Simulation summary

According to GGA-PBEsol, the (11-20) surface plane of Mg2Cd3S4Se in #160 (4.1 Å film) has a surface energy per unit area of 0.4 J/m².
At the HSE level, the (11-20) surface of AgAl7 in R-3m (5.7 Å film) (remark: doubtful: it includes the strain energy of another functional's geometry) shows a surface energy per unit area of 0.9 J/m².
According to rMS-RPBEl, the (11-20) surface of AuInBi in P63mc (4.5 Å film) (remark: doubtful: it includes the strain energy of another functional's geometry) has a surface energy per unit area of 0.5 J/m².
At the HSE level, the (010) surface plane of Cs2AgNbS4 in #70 (14.1 Å film) shows a surface energy per unit area of 0.2 J/m².
At the HSE level, the (100) surface plane of CsThS2F in #11 (7.9 Å film) shows a surface energy per unit area of 0.4 J/m².
According to GGA-PBEsol, the (111) surface plane of Ti6In2O in #225 (19.1 Å film) has a surface energy per unit area of 2.1 J/m².
According to r²SCAN, the (110) surface plane of RuPt3 in #123 (7.7 Å film) has a surface energy per unit area of 2.4 J/m².
At the r²SCAN level, the (110) surface plane of Cu2HgSiS2Se2 in #42 (8.3 Å film) shows a surface energy per unit area of 0.6 J/m².
At the SevenNet-0 (machine-learned potential) level, the (110) surface plane of Co8Si in #139 (20.8 Å film) shows a surface energy per unit area of 2.2 J/m².
At the r²SCAN level, the (100) surface plane of BaSrCrO4 in #11 (11.1 Å film) shows a surface energy per unit area of 0.7 J/m².
According to r²SCAN, the (10-10) surface plane of trinickel aluminide in #194 (8.7 Å film) (remark: doubtful: it includes the strain energy of another functional's geometry) has a surface energy per unit area of 2.1 J/m².
According to vdW-DF3-opt1, the (110) surface of CaLaZnIn in F-43m (10.7 Å film) (remark: doubtful: it includes the strain energy of another functional's geometry) has a surface energy per unit area of 0.9 J/m².
At the r²SCAN+D3(BJ)-ATM level, the (0001) surface plane of ScTi3In3 in #176 (11.7 Å film) (remark: doubtful: it includes the strain energy of another functional's geometry) shows a surface energy per unit area of 1.5 J/m².
At the GGA-PBEsol level, the (11-20) surface of Mo2GaB in P63/mmc (6.2 Å film) shows a surface energy per unit area of 3.1 J/m².
At the vdW-DF3-opt2 level, the (010) surface plane of V9Cu in #65 (7.9 Å film) (remark: doubtful: it includes the strain energy of another functional's geometry) shows a surface energy per unit area of 2.6 J/m².
According to r²SCAN, the (101) surface plane of Ni4Zn in #87 (8.9 Å film) has a surface energy per unit area of 2.4 J/m².
According to r²SCAN+rVV10, the (001) surface plane of WMo2O6 in #136 (12.1 Å film) has a surface energy per unit area of 1.7 J/m².
According to SCAN, the (010) surface plane of PbSn2Te3 in #71 (15.9 Å film) (remark: doubtful: it includes the strain energy of another functional's geometry) has a surface energy per unit area of 0.2 J/m².
At the r²SCAN level, the (110) surface plane of Hf3Cu in #123 (6.6 Å film) shows a surface energy per unit area of 1.9 J/m².
According to MACE-MPA-0 (machine-learned potential), the (311) surface plane of L12 PdCu3 (6.6 Å film) has a surface energy per unit area of 1.5 J/m².
According to rev-vdW-DF2, the (10-10) surface of MgHfAs2 in R-3m (6.6 Å film) (remark: doubtful: it includes the strain energy of another functional's geometry) has a surface energy per unit area of 1.3 J/m².
At the optB88-vdW level, the (10-11) surface plane of Rh2Pd3 in #166 (9.4 Å film) (remark: doubtful: it includes the strain energy of another functional's geometry) shows a surface energy per unit area of 2.1 J/m².
At the MACE-MPA-0 (machine-learned potential) level, the (11-20) surface plane of Ti2VMoC4 in #160 (7.5 Å film) shows a surface energy per unit area of 2.7 J/m².
At the GGA-PBEsol level, the (10-11) surface plane of BaAl2Ti2O8 in #147 (12.3 Å film) shows a surface energy per unit area of 0.8 J/m².
According to r²SCAN, the (001) surface plane of Mg5Rh4Ga2 in #2 (14.9 Å film) has a surface energy per unit area of 1.7 J/m².
According to PET-MAD-S 1.6+D3(BJ) (machine-learned potential), the (11-20) surface plane of HgZn2S2Se in #156 (7.9 Å film) has a surface energy per unit area of 0.5 J/m².
At the GGA-PBEsol level, the (100) surface plane of paramontroseite vanadium dioxide in #62 (18.5 Å film) shows a surface energy per unit area of 0.5 J/m².
At the r²SCAN level, the (010) surface plane of Mg2LaPt in #63 (15.5 Å film) shows a surface energy per unit area of 0.9 J/m².
At the r²SCAN+rVV10 level, the (010) surface plane of Nb5Cr in #65 (13.4 Å film) (remark: doubtful: it includes the strain energy of another functional's geometry) shows a surface energy per unit area of 2.4 J/m².
At the DFT-LDA level, the (100) surface of MgPtIn in I4mm (8.7 Å film) (remark: doubtful: it includes the strain energy of another functional's geometry) shows a surface energy per unit area of 1.4 J/m².
At the HSEsol level, the (11-20) surface plane of BaPd2Ga in #194 (8.8 Å film) (remark: doubtful: it includes the strain energy of another functional's geometry) shows a surface energy per unit area of 0.9 J/m².
At the PET-OMat-S (machine-learned potential) level, the (100) surface plane of PtNi3Al4 in #139 (4.1 Å film) shows a surface energy per unit area of 1.5 J/m².